First-principles data

The (001) surface of K2NiZr2F12·6H2O (P21/c) (ending in H over 2 F) was studied in r2SCAN+U, where its H surface-atom displacement along the outward normal, referenced to the slab center equals -0.49 Å.
The (001) surface plane of monoclinic Sr₂CoSbO₆ (C2/m) (half a layer of Co termination above O) was studied in r2SCAN+U, where its Co surface-atom displacement along the outward normal, referenced to the slab center equals -0.66 Å.
The (110) surface plane of Cu3Au-type MnZn₃ (half a layer of Zn termination above MnZn) was studied in r²SCAN, where its Zn surface-atom displacement along the outward normal, referenced to the slab center equals -0.07 Å.
The (011) surface plane of thallium(I) nitrate-III (O termination above N and O) was studied in r²SCAN, where its O surface-atom displacement along the outward normal, referenced to the slab center equals -0.22 Å.
Within r2SCAN+rVV10, the (100) surface plane of monoclinic C₅H₃ClCuNS (P2₁/c) (Cl termination above H) is found to have a Cl surface-atom displacement along the outward normal, referenced to the slab center of 0.03 Å.
Within r²SCAN, the (11-21) surface of Ba2La3Si3O12F (P63/m) (ending in F (out of LaOF) over half a plane of Ba2La4, O, O, 2 O, O, LaO (out of LaOF) and SiO2) is found to have a F surface-atom displacement along the outward normal, referenced to the slab center of -0.14 Å.
The (100) surface plane of orthorhombic Y₆RhTe₂ (Pnma) (YTe termination above Y) was studied in r2SCAN+rVV10, where its Y surface-atom displacement along the outward normal, referenced to the slab center equals -0.20 Å and its Te surface-atom displacement along the outward normal, referenced to the slab center equals -0.06 Å.
The (100) surface plane of monoclinic K₄B₁₀O₁₅(OH)₄ (C2/c) (H termination above half a layer of O, B, K, half a layer of O, O and O) was studied in r²SCAN, where its H surface-atom displacement along the outward normal, referenced to the slab center equals 0.18 Å.
Within r²SCAN, the (110) surface of Ca2Pt2Al (C2/c) (ending in Ca over Pt) is found to have a Ca surface-atom displacement along the outward normal, referenced to the slab center of -0.17 Å.
Within r²SCAN, the (101) surface of ZrSnTe (P4/nmm) (ending in Te over Sn) is found to have a Te surface-atom displacement along the outward normal, referenced to the slab center of -0.04 Å.
Within r²SCAN, the (001) surface of KMnO4 (Pnma) (ending in O over O and K) is found to have an O surface-atom displacement along the outward normal, referenced to the slab center of -0.04 Å.
The (111) surface of CaTiF6 (Fm-3m) (ending in half a plane of Ca over 3 F) was studied in r²SCAN, where its Ca surface-atom displacement along the outward normal, referenced to the slab center equals -2.35 Å.
The (001) surface plane of tetragonal MgMnRh₄Ga₂ (P4/mmm) (half a layer of MgGa termination above 2 Rh) was studied in r²SCAN, where its Ga surface-atom displacement along the outward normal, referenced to the slab center equals -0.27 Å and its Mg surface-atom displacement along the outward normal, referenced to the slab center equals 0.00 Å.
Within r²SCAN, the (101̄0) surface plane of h-yttrium indium oxide (O termination above YInO, O and YInO₃) is found to have an O surface-atom displacement along the outward normal, referenced to the slab center of -0.07 Å.
The (110) surface of MnPO4 (Pnma) (ending in O over O and P) was studied in r2SCAN+U, where its O surface-atom displacement along the outward normal, referenced to the slab center equals -0.36 Å.
Within r²SCAN, the (10-11) surface of InMo6S8 (R-3) (ending in half a plane of In over S) is found to have an In surface-atom displacement along the outward normal, referenced to the slab center of 0.10 Å.